First-principles data

When Sc2Co9Ga (P4/mmm) is calculated with HSE06 (remark: doubtful: it includes the strain energy of another functional's geometry), the heat of formation is -0.2 eV atom⁻¹.